We ran r2SCAN on the (100) IrO4Rb4 surface (I4/m) (12.2 Å film) (remark: not the ground state) and found that its ionization potential (IP) is 1.40 eV.
When a freestanding sheet of ordered Hf0.75Zr0.25Se1.5Te0.5 (Cm) (1 layer) is calculated with r²SCAN+D3(BJ), the ionization potential (IP) is 5.25 eV.
When the (11-20) ordered LiNbSe1.5S0.5 surface (P3m1) (8.6 Å film) is calculated with r²SCAN+D3(BJ)-ATM, the ionization potential (IP) is 4.47 eV.
When a freestanding sheet of stannous telluride (Pnma) (3 layers) is calculated with r²SCAN+rVV10, the ionization potential (IP) is 4.31 eV.
We ran SCAN+rVV10 on the (11-20) surface of SrNiTeO6 (P312) (7.5 Å film) (remark: doubtful: the cells may be in different spin or electronic states, so their differences needn't come from the stated change) and found that its ionization potential (IP) is 6.40 eV.
When the (101) Cl4K2O2Os surface (I4/mmm) (21.7 Å film) is calculated with HISS, the ionization potential (IP) is 7.90 eV.
We ran LDA on the (100) AgCaS3Y surface (P2_1/m) (7.3 Å film) and found that its ionization potential (IP) is 5.08 eV.
We ran HSE06 on the (100) N2SrTi surface (P4/nmm) (5.8 Å film) and found that its ionization potential (IP) is 3.84 eV.
When the (010) ordered In0.5Al0.5Se surface (Cc) (13.0 Å film) is calculated with HISS, the ionization potential (IP) is 5.52 eV.
When the (100) surface of Na2MgSnSe4 (I-4) (10.3 Å film) is calculated with mTASK, the ionization potential (IP) is 6.24 eV.
We ran vdW-DF-cx on the (10-10) Pb5S4Se2Sn surface (P-3m1) (10.9 Å film) and found that its ionization potential (IP) is 4.82 eV.
We ran r²SCAN+D3(BJ)-ATM+SOC on the (001) surface of CuPtBiS3 (P212121) (6.2 Å film) and found that its ionization potential (IP) is 5.11 eV.
We ran HLE16 on the (100) surface of Cu2GeS2Te (Imm2) (7.8 Å film) and found that its ionization potential (IP) is 6.58 eV.
When the (010) ordered CaS0.8Se0.2 surface (C2/m) (4.0 Å film) is calculated with HSE06, the ionization potential (IP) is 5.53 eV.
When a (010)-oriented film of Cd2HgTe3 (about 14 Å thick ({110} on the underlying cubic axes)) is calculated with LDA, the ionization potential (IP) is 5.21 eV.
We ran vdW-DF3-opt1 on the (11-20) HgS2SeZn2 surface (R3m) (7.9 Å film) and found that its ionization potential (IP) is 5.86 eV.